DFT results

compound & symmetry & case & method & remark & result \\
\hline
Ti₂MoGe₆ & No. 21 & point defect Ta_Ti, on 1 of 8 sublattice sites & vdW-DF3-opt2 & - & DOS within ~0.4 eV of E_F 0.375 states/eV per atom \\
Y₆C₂NTe₃ & - & film with its surfaces parallel to the (010) planes, ~11 Å slab cut parallel to {11-20} of the hexagonal parent structure, with S occupying the outermost Te sites & hybrid DFT (HSE06) & - & calculated bandgap energy 0.0 eV \\
BaSrAl₄O₈ & No. 44 & - & hybrid DFT (HSE06) & - & calculated largest energy gap near the Fermi level 6.141 eV; calculated gap between the highest occupied and lowest unoccupied levels 6.141 eV \\
Sc₂ZrNiAu₂Al₃ & - & film with its surfaces parallel to the (010) planes, ~12 Å slab cut parallel to {10-10} of the hexagonal parent structure, with Cu occupying the outermost Au sites & hybrid DFT (HSE06) & - & DOS within ~0.2 eV of E_F 0.453 states/eV per atom \\
MgTe & - & (010) film, about 14 Å thick, with S for the outermost Te & hybrid DFT (HSE06) & - & calculated minimum direct energy gap 2.679 eV \\
HgGeSb₂ & No. 122 & point defect Si_Ge, on 1 of 10 sublattice sites & r²SCAN+D3(BJ)-ATM & - & calculated gap between the highest occupied and lowest unoccupied levels 0.000 eV \\
BaIr2BP & I4mm & neutral Ir vacancy, 25-atom cell, from the pure elements & DFT (r2SCAN) & - & energy of formation 2.4 eV \\
(112̄0) CdInPSe surface & No. 160 & film thickness 8.4 Å & r²SCAN+D4 & - & E_vac − E_CBM 4.0 eV \\
WCoGe₂Si₂ & No. 123 & point defect Ga_Si, 12.5% Ga doping & GAM & - & DOS within ~0.4 eV of E_F 0.324 states/eV per atom \\
TaRuGe & P-6m2 & (11-20) surface, 8.5 Å film & DFT (r2SCAN) & - & average nearest-neighbor distance 2.557 angstrom; geometric slab thickness excluding atomic radii 6.804 angstrom; smallest interatomic separation 2.396 angstrom \\
Ru₃OsTe₄Se₄ & No. 12 & - & TPSS & doubtful: it includes the strain energy of another functional's geometry & E_mix (ref. OsTeSe and RuTeSe, both P2/m) -0.429 meV per atom \\
YSc₃Al₂N₆ & No. 12 & point defect V_N[0] (next to 1 Al, 3 Sc and 2 Y), supercell size: 36 atoms, reference: pure elements & hybrid DFT (HSE06) & doubtful: it includes the strain energy of another functional's geometry & energy of formation 3.8 eV \\